Computed values

Task: estimate the r2SCAN+rVV10 shifted to the HSE06 gap result for Cl1 Hg1 I2 (P1, triclinic).
Answer: constringence 6.7

Task: estimate the r2SCAN result for Hf3 Mn4 P4 (Immm, orthorhombic).
Answer: Weiss constant θ 198 K

Q: What does r2SCAN give for a neutral vacant Zn site in olivine-type lithium tetrabromozincate (μ_Zn at the Zn-rich limit)?
A: The formation energy before geometry optimization is 5.33 eV.

Task: estimate the r2SCAN result for Au2 Ba1 Ga1 (Pnma, orthorhombic).
Answer: abs(C$_{Q}$) for Au 416 MHz and highest Au NQR frequency 224 MHz

Task: estimate the r2SCAN result for Ge1 Ir1 Te1 (P2$_{1}$/c, monoclinic).
Answer: abs(C$_{Q}$) for Ir 251 MHz and highest Ir NQR frequency 126 MHz

Q: What does r2SCAN give for Y12Co6Sn (Im-3)?
A: The spin-wave bandwidth is 341 meV.

Task: estimate the r2SCAN+rVV10 result for Au1 Mg1 Se2 Tl1 (P2/c, monoclinic).
Answer: Au-site V$_{zz}$ -48.7 ×10²¹ V/m², η of the EFG at Au 0.36, abs(C$_{Q}$) for Au 645 MHz and highest Au NQR frequency 329 MHz

Task: estimate the HSE06 + SOC result for holes in CaC2-III (C2/m).
Answer: 300 K Seebeck coefficient when doped to 1e+18 carriers per cubic centimeter 758 μV K⁻¹, 300 K Seebeck coefficient when doped to 1e+19 carriers per cubic centimeter 560 μV K⁻¹, 300 K Seebeck coefficient when doped to 1e+20 carriers per cubic centimeter 363 μV K⁻¹ and 300 K Seebeck coefficient when doped to 1e+21 carriers per cubic centimeter 178 μV K⁻¹

Task: estimate the r2SCAN + SOC result for Co1 Ge1 Y1 (P4/nmm, tetragonal).
Answer: magnetocrystalline anisotropy K 0.11 MJ/m³ and MAE 0.038 meV per magnetic atom

Task: estimate the r2SCAN result for B2 Co3 Ho1 (P6/mmm, hexagonal) (remark: The state that began with all its spins parallel has moments of quite other sizes, and lies 16 meV per spin above this order in r2SCAN, which is far less than in the model. So its spins don't follow the model, and none of these values can be relied on).
Answer: Weiss constant θ without 4f-electron moments 39 K

Task: estimate the r2SCAN result for Ir2 V1 W1 (Cmmm, orthorhombic).
Answer: Ir-site V$_{zz}$ 5.02 ×10²¹ V/m², η of the EFG at Ir 0.62, abs(C$_{Q}$) for Ir 99.0 MHz and highest Ir NQR frequency 52.6 MHz

Q: What does r2SCAN give for Co3 Ni12 V1 (P4/mmm, tetragonal)?
A: The average volume of vanadium atoms by Bader partitioning is 9.0 Å3, the average volume of cobalt atoms by Bader partitioning is 10.4 Å3 and the average volume of nickel atoms by Bader partitioning is 11.0 Å3.